DFT results

At the N12 level, a neutral missing selenium atom in a sheet of Hf3Se2 (20-atom cell) shows a workfunction of 3.52 eV.
At the GGA-PBEsol level, the (100) surface of RhAs (Pnma) (5.6 Å film) shows a workfunction of 5.01 eV.
According to HSE06 hybrid DFT, the (010) facet of IrTi2Si2 (C2/m, #12) (3.9 Å film) has a workfunction of 4.53 eV.
According to BLYP, the (10-10) facet of Zn2Ni3Hf (P-3m1, #164) (10.8 Å film) has a workfunction of 3.12 eV.
According to GAM, a (101) slab of Co2Sr3O4Cl2 (about 8 Å thick, with Ni for the outermost Co) has a workfunction of 4.13 eV.
According to OFR2, the (100) facet of Mo3W2Nb2 (C2/m, #12) (14.9 Å film) has a workfunction of 3.85 eV.
At the GGA-PBEsol level, the (001) facet of NbSi (P2_13, #198) (10.0 Å film) shows a workfunction of 4.08 eV.
At the r2SCAN meta-GGA level, the (101) facet of Mo4VGe3 (I4/mcm, #140) (4.3 Å film) shows a workfunction of 4.45 eV.
At the HSE06 hybrid DFT level, the (100) facet of Pd2PtLa2 (Immm, #71) (12.4 Å film) shows a workfunction of 3.14 eV.
According to r2SCAN meta-GGA, the (110) facet of Pd8Mo (I4/mmm, #139) (5.8 Å film) has a workfunction of 4.82 eV.
At the r2SCAN meta-GGA level, the (010) surface of Pd5NiGeSi2 (Amm2) (5.6 Å film) shows a workfunction of 4.67 eV.
At the r2SCAN meta-GGA level, the (110) facet of Ta2Ti4C5 (C2/m, #12) (8.8 Å film) shows a workfunction of 3.01 eV.